Simulation summary

RPBE on rescaled r2SCAN geometries gives the Cl_Cu-H_i pair in cubic Cu (Fm-3m) (supercell, N_sites = 108) (remark: not checked against measurements) an E_bind for the most energetically favourable geometry found (positive if bound) of 0.077 eV.
r2SCAN+rVV10 gives one Cu atom on free-standing graphene with a divacancy rebuilt as three pentagons and three heptagons (remark: this method missed its lab check) an adsorption energy at the most stable site, relative to the isolated atom (positive = bound) of 1.73 eV, a transition-state energy relative to the isolated atom, for passage through the sheet of 1.63 eV, an energy at the most stable site relative to bulk Cu of 2.41 eV, an E_f of the penetration transition state (μ_Cu = bulk Cu) of 5.77 eV, a most favourable site energy, adatom on the perfect sheet taken as zero of -1.10 eV and an energy difference between the penetration transition state and an adatom on the pristine sheet, positive if the transition state is higher of 2.26 eV.
RPBE on rescaled r2SCAN geometries predicts that a pair of C atoms occupying interstitial sites in hexagonal Ru (P6_3/mmc) (96-site supercell, pair separation 3.51 Å, 1 common host neighbor, each C coordinated by 6 Ru) (remark: not checked against measurements; may not be converged with the cell's size) has an E_b (positive if bound) of -0.054 eV.
rev-vdW-DF2 on r2SCAN+rVV10 geometries predicts that one Mg atom on free-standing pristine hexagonal bilayer SiO2 (remark: the same calculation in r2SCAN+rVV10 missed its lab check) has an adsorption energy at the most stable site, relative to the isolated atom (positive = bound) of 0.12 eV and a transition-state energy relative to the isolated atom, for passage through the sheet of 1.20 eV.
r2SCAN+rVV10 predicts that Cu adatom on a free-standing 1H-MoSe2 monolayer with two neighbouring V_Se2 column vacancies, top and bottom Se missing in each (remark: this method missed its lab check) has an adsorption energy at the most stable site, relative to the isolated atom (positive = bound) of 3.66 eV, a transition-state energy relative to the isolated atom, for passage through the sheet of -2.36 eV, an energy at the most stable site relative to bulk Cu of 0.47 eV, an E_f of the penetration transition state (μ_Cu = bulk Cu) of 1.78 eV, a most favourable site energy, adatom on the perfect sheet taken as zero of -2.04 eV and an energy difference between the penetration transition state and an adatom on the pristine sheet, positive if the transition state is higher of -0.73 eV.
RPBE on r2SCAN+rVV10 geometries predicts that individual Al atom on free-standing graphene with a pore-6 defect (six atoms of one ring removed), its 6 edge atoms each decorated with a single F (remark: the same calculation in r2SCAN+rVV10 missed its lab check; a lower state that displaces an atom of the sheet isn't counted) has an adsorption energy at the most stable site, relative to the isolated atom (positive = bound) of 0.53 eV and a most favourable site energy, adatom on the perfect sheet taken as zero of 0.12 eV.
rev-vdW-DF2 on r2SCAN+rVV10 geometries gives one Co atom on free-standing monolayer 1H-WS2 with O in place of one S of the upper face (remark: the same calculation in r2SCAN+rVV10 missed its lab check) an adsorption energy at the most stable site, relative to the isolated atom (positive = bound) of 2.50 eV, a transition-state energy relative to the isolated atom, for passage through the sheet of 1.15 eV, a most favourable site energy, adatom on the perfect sheet taken as zero of 0.01 eV and an energy difference between the penetration transition state and an adatom on the pristine sheet, positive if the transition state is higher of 3.66 eV.
rev-vdW-DF2 gives one yttrium atom on free-standing monolayer 1H-TaS2 with oxygen in place of one sulfur of the upper face (remark: the same calculation in r2SCAN+rVV10 missed its lab check) an adsorption energy at the most stable site, relative to the isolated atom (positive = bound) of 7.28 eV, a transition-state energy relative to the isolated atom, for passage through the sheet of -2.84 eV, an energy at the most stable site relative to bulk Y of -3.05 eV, an E_f of the penetration transition state (μ_Y = bulk Y) of 1.39 eV, a most favourable site energy, adatom on the perfect sheet taken as zero of -0.62 eV and an energy difference between the penetration transition state and an adatom on the pristine sheet, positive if the transition state is higher of 3.82 eV.